Calculated properties

BaPbTi₂O₆ in Amm2, No. 38
functional: DFT (PBEsol)
formation energy: -2.77 eV/atom

TaSiC2 in Pmm2
functional: rev-vdW-DF2
volume: 11.6 Å³/atom

ordered Mg₀.₅Zn₀.₅O in P3m1, No. 156, +2.4% (0001) biaxial strain
functional: DFT (PBE)
strain normal to the (0001) plane: -2.794 %

VTiTaC₃ in I4mm, No. 107, -0.8% (001) biaxial strain
functional: DFT (PBE)
volume: 10.1 Å³/atom